## Al$_{2}$Ga$_{5}$InN$_{4}$P$_{4}$ (P1)
MACE-MPA-0 (machine-learned potential) results
heat of formation: -0.33 eV atom⁻¹

## Nb2PtAl3 (P63/mmc)
r²SCAN results
heat of formation: -0.77 eV atom⁻¹

## Ag$_{8}$AsPSb (C2)
r²SCAN results
heat of formation: 0.12 eV atom⁻¹

## Hf$_{2}$Te$_{3}$ (R$\bar{3}$)
r2SCAN+SOC results
remark: doubtful: it includes the strain energy of another functional's geometry
heat of formation: -0.89 eV atom⁻¹

## HgMg$_{4}$PbSe$_{4}$Te$_{2}$ (Cm)
GGA-PBEsol results
heat of formation: -0.79 eV atom⁻¹

## RbSnCl3 (P21/m)
MACE-MPA-0+D3(BJ) (machine-learned potential) results
heat of formation: -1.64 eV atom⁻¹

## Al$_{2}$Ga$_{2}$SSe$_{4}$Te (P1)
r²SCAN results
heat of formation: -0.81 eV atom⁻¹

## C$_{5}$Mo$_{2}$Ti$_{3}$ (C2/m)
GGA-PBEsol results
heat of formation: -0.63 eV atom⁻¹

## ordered WSe$_{1.25}$Te$_{0.75}$ (P3m1)
r2SCAN+D3(BJ) results
heat of formation: -0.39 eV atom⁻¹

## Ge$_{5}$Ni$_{2}$Pt$_{6}$Si$_{3}$Sr$_{4}$ (Fmm2)
HSE results
heat of formation: -0.81 eV atom⁻¹

## AgGaHg$_{2}$S$_{2}$Se$_{2}$ (Cm)
BEEF-vdW results
heat of formation: -0.24 eV atom⁻¹

## AlCoHfIr (F$\bar{4}$3m)
optB86b-vdW results
remark: doubtful: it includes the strain energy of another functional's geometry
heat of formation: -0.80 eV atom⁻¹